With VASP (RPBE), we obtain for Cu/Pd/Pt(111) at −1% strain a d-band center of -1.69 eV, a lowest energy of exchange with the subsurface layer of -0.57 eV, an OH adsorption energy minus the scaling prediction of -0.41 eV and an ORR overpotential of 1.63 V. Calculations on the (111) surface of nickel strained by −1.3% with our DFT code (PBE) yield a d-band center of -1.61 eV, a lowest energy of exchange with the subsurface layer of 0.00 eV, an OH adsorption energy minus the scaling prediction of -0.03 eV and an ORR overpotential of 1.58 V. Calculations on a layer of Pd<sub>3</sub>Pt on the (111) face of rhodium (strain −1.7%, temperature 50 °C) with VASP (RPBE) yield a d-band center of -2.08 eV, a lowest energy of exchange with the subsurface layer of 0.37 eV, a M–CO stretching frequency of atop CO of 485 cm⁻¹, a thermal desorption temperature of 343 K and a θ(CO) of 0.25 ML. Calculations on a stack of Ag<sub>3</sub>Pd on platinum on osmium (0001) at T = 0 °C with VASP (RPBE) yield a d-band center of -3.63 eV, a lowest energy of exchange with the subsurface layer of 0.12 eV, an adsorption energy (ΔE<sub>ads</sub>) for CO of -1.04 eV, a M–CO stretching frequency of atop CO of 420 cm⁻¹ and a θ(CO) of 0.25 ML. With VASP (RPBE), we obtain for the Au/Cu/Pd(111) slab with an applied strain of +1.5% a d-band center of -3.73 eV, a lowest energy of exchange with the subsurface layer of 0.38 eV, an ORR overpotential of 0.642 V and a dissolution potential of 1.66 V. Calculations on Cu/Pd(111) at −1% strain with our DFT code (PBE) yield a d-band center of -1.75 eV, a lowest energy of exchange with the subsurface layer of -0.39 eV, an OH adsorption energy minus the scaling prediction of -0.36 eV and an ORR overpotential of 1.69 V. Calculations on Pd3Ag/Ru(0001) at −1.5% strain, 120 °C with RPBE yield a d-band center of -2.26 eV and a lowest energy of exchange with the subsurface layer of 1.84 eV. Calculations on Pd/Ag(111), 150 °C with our DFT code (PBE) yield a d-band center of -1.62 eV, a lowest energy of exchange with the subsurface layer of -0.39 eV, a M–CO stretching frequency of atop CO of 426 cm⁻¹ and a wavenumber of the C–O stretching vibration of CO adsorbed atop of 2052 cm⁻¹. With our DFT code (PBE), we obtain for Pt/Ir(111) under +2% strain at 110 °C a d-band center of -2.58 eV, a lowest energy of exchange with the subsurface layer of 0.51 eV, a M–CO stretching frequency of atop CO of 489 cm⁻¹, a thermal desorption temperature of 413 K and a θ(CO) of 0.68 ML. Calculations on Ir<sub>3</sub>Pt on Ru(0001) with VASP (RPBE) yield a d-band center of -2.17 eV, a lowest energy of exchange with the subsurface layer of 0.13 eV, an OH adsorption energy minus the scaling prediction of 0.12 eV, an ORR overpotential of 0.925 V and a η<sub>HER</sub> of 0.10 V. Calculations on Rh3Ag/Rh(111), 100 °C with RPBE yield a d-band center of -1.67 eV and a lowest energy of exchange with the subsurface layer of 1.15 eV. Calculations on Pd/Pt/Au(111) at 150 °C with RPBE yield a d-band center of -1.58 eV and a lowest energy of exchange with the subsurface layer of -0.06 eV. Calculations on Ir(111)-supported Au<sub>3</sub>Pd with an intermediate osmium layer (strain +0.8%, temperature 90 °C) with RPBE yield a d-band center of -3.73 eV and a lowest energy of exchange with the subsurface layer of 1.75 eV. With RPBE, we obtain for Pt3Sn/Pt(111) at −0.7% strain, 100 °C a d-band center of -2.36 eV and a lowest energy of exchange with the subsurface layer of 0.43 eV. With our DFT code (PBE), we obtain for Au/Ir/Pd(111) at −0.3% strain a d-band center of -3.80 eV, a lowest energy of exchange with the subsurface layer of 0.41 eV, an ORR overpotential of 0.680 V and a dissolution potential of 1.59 V. With RPBE, we obtain for the (111) crystal face of Ir a d-band center of -2.18 eV, a lowest energy of exchange with the subsurface layer of 0.00 eV and an OH adsorption energy minus the scaling prediction of 0.18 eV. Calculations on the Ni<sub>3</sub>Ru layer on the (111) face of nickel held at 0 °C with our DFT code (PBE) yield a d-band center of -1.60 eV, a lowest energy of exchange with the subsurface layer of 0.03 eV, an adsorption energy (ΔE<sub>ads</sub>) for CO of -2.01 eV and a wavenumber of the C–O stretching vibration of CO adsorbed atop of 2013 cm⁻¹. Calculations on Rh/Ir(111) at −2% strain, 180 °C with RPBE yield a d-band center of -1.94 eV, a lowest energy of exchange with the subsurface layer of 0.03 eV and an adsorption energy (ΔE<sub>ads</sub>) for CO of -1.57 eV. With VASP (RPBE), we obtain for Pd3Au/Ir(111) at −1% strain a d-band center of -2.08 eV, a lowest energy of exchange with the subsurface layer of 0.98 eV, an OH adsorption energy minus the scaling prediction of 0.15 eV, an ORR overpotential of 0.521 V and a η<sub>HER</sub> of 0.06 V. With VASP (RPBE), we obtain for Pt/Co/Ru(0001) at 200 °C a d-band center of -2.42 eV, a lowest energy of exchange with the subsurface layer of 0.45 eV, a wavenumber of the C–O stretching vibration of CO adsorbed atop of 2065 cm⁻¹ and a thermal desorption temperature of 169 K. With our DFT code (PBE), we obtain for Rh3Pt/Rh(111) at −2% strain, 220 °C a d-band center of -2.05 eV, a lowest energy of exchange with the subsurface layer of 0.44 eV, an adsorption energy (ΔE<sub>ads</sub>) for CO of -1.72 eV, a wavenumber of the C–O stretching vibration of CO adsorbed atop of 2043 cm⁻¹ and a θ(CO) of 0.50 ML. Calculations on Pt(111) at −2% strain, 150 °C with our DFT code (PBE) yield a d-band center of -2.34 eV, a lowest energy of exchange with the subsurface layer of 0.00 eV, a M–CO stretching frequency of atop CO of 509 cm⁻¹, a thermal desorption temperature of 471 K and a θ(CO) of 0.68 ML. Calculations on Rh<sub>3</sub>Ru on Ru(0001) with an applied strain of −1.2% with our DFT code (PBE) yield a d-band center of -2.18 eV, a lowest energy of exchange with the subsurface layer of 0.43 eV, an ORR overpotential of 1.43 V and a η<sub>HER</sub> of 0.24 V. Calculations on Rh<sub>3</sub>Pd on Ru(0001) with an applied strain of −2% with VASP (RPBE) yield a d-band center of -1.90 eV, a lowest energy of exchange with the subsurface layer of 0.35 eV, an OH adsorption energy minus the scaling prediction of 0.02 eV and an ORR overpotential of 1.16 V.